Computed values

1. SrY$_{4}$Se$_{5}$ (strontium yttrium selenide) in C2/m: r²SCAN+rVV10 real part ε$_{1}$ of the complex permittivity for 633 nm light -4.2, imaginary relative permittivity (2nk) at 633 nm 2.6
2. CuMnHfSe$_{4}$ (copper manganese hafnium selenide) in Imma: r²SCAN heat of formation -0.97 eV per atom